First-principles data

| crystal | system | method | remark | result |
|---|---|---|---|---|
| Si_N-doped cubic BN (F-43m) at 3.12% N-site occupancy (2.7×10^21 cm^-3) | periodic array of neutral dopants, at the undoped r2SCAN lattice, site symmetry 3m, no spin-orbit coupling | DFT (r2SCAN) | not checked against measurements; another form is close in energy, and other methods may prefer it | computed mean position of the lowest impurity band in the majority spin channel within the gap above E$_{VBM}$ 1.42 eV; computed E$_{IB}$,bottom − E$_V$ for the lowest majority-spin impurity band in the gap 1.15 eV; computed lowest spin-majority gap impurity band, upper edge above the VBM 1.79 eV; filling fraction of the lowest in-gap impurity band in the majority spin channel 100 %; percentage of the lowest majority-spin impurity band in the gap residing on Si 24 %; share on Si's neighbours of the lowest majority-spin impurity band in the gap 31 % |
| tetragonal (P42/nmc) HfO2 with Y on 3.12% of the cation sites and F on 1.56% of the anion sites | stress-free, one quasi-random Hf31YO63F cell | r2SCAN+rVV10 | this method missed its lab check; linear only in small fields; functionals disagree widely | tr(ε^S)/3 (static, relative) 134.0; lowest eigenvalue of the clamped static dielectric tensor 17.4; intermediate principal value of the clamped static dielectric tensor 116.0; largest principal static relative permittivity ε^S 268.6 |
| hydroxylated α-Al$_2$O$_3$(0001) (15.3 bridging OH/nm²) | C atom (bonded to 3 H and C; one of 5 alike) of intact adsorbed Nb(OEt)5, coverage 0.73 per nm² | PBEsol ΔSCF on r2SCAN+rVV10 geometries | not checked against measurements | core-level C 1s binding-energy shift (relative to C bonded to 3 H and C in gaseous Nb(OEt)5) -1.02 eV |
| gaseous Fe(OAc)3 | name: tris(acetato)iron | binary-encounter-Bethe (BEB) theory on Hartree-Fock orbitals with an ωB97M-V threshold | not checked against measurements | σ$_{ion}$ (total, electron impact, 100 eV) 22.3 Å²; σ$_{ion}$ (total, electron impact, 200 eV) 19.2 Å²; σ$_{ion}$ (total, electron impact, 500 eV) 12.1 Å²; σ$_{ion}$ (total, electron impact, 1000 eV) 7.54 Å² |